Computed values

A freestanding sheet of ScSb3Se2Te4 was studied in PBEsol (remark: doubtful), where its E_vac − E_CBM equals 4.14 eV.

A freestanding sheet of GaTe was studied in SCAN, where its E_vac − E_CBM equals 3.73 eV.

Within LDA, a freestanding sheet of WS2 (in-plane εxx = εyy = +3%) is found to have an E_vac − E_CBM of 4.51 eV.

A freestanding sheet of SnMgO2 (uniaxial ε = +3% along the shortest lattice translation) was studied in PBE+D3 (remark: doubtful), where its E_vac − E_CBM equals 0.84 eV.

Within rSCAN, a freestanding sheet of AsSbS3 (remark: doubtful) is found to have an E_vac − E_CBM of 4.98 eV.

Within BLYP, a freestanding sheet of ordered W0.5Mo0.5S2 is found to have an E_vac − E_CBM of 3.93 eV.

A freestanding sheet of ordered In0.5Ga0.5S (constrained to the InGaSe2 lattice) was studied in PBE, where its E_vac − E_CBM equals 5.09 eV.

A freestanding sheet of SrBrI was studied in PBEsol (remark: doubtful), where its E_vac − E_CBM equals 2.27 eV.

Within PBE, a freestanding sheet of PtSSe (remark: doubtful) is found to have an E_vac − E_CBM of 4.78 eV.

Within HSE06@PBE, a freestanding sheet of InS (constrained to the InSe lattice) is found to have an E_vac − E_CBM of 4.92 eV.

A freestanding sheet of ZrPI was studied in HSE06@PBE (remark: doubtful), where its E_vac − E_CBM equals 4.30 eV.

Within SCAN, a freestanding sheet of GeS2 is found to have an E_vac − E_CBM of 4.11 eV.

A freestanding sheet of ZrSn2S3Se3 was studied in HSEsol (remark: doubtful), where its E_vac − E_CBM equals 5.61 eV.

Within HSE06@PBE, a freestanding sheet of InSe (in-plane εxx = εyy = +0.75%) is found to have an E_vac − E_CBM of 4.47 eV.

Within PBEsol, a freestanding sheet of GeBi2Se2Te2 (remark: doubtful) is found to have an E_vac − E_CBM of 5.07 eV.

A sheet of Ga2SeS was studied in PBE, where its E_vac − E_CBM equals 3.95 eV.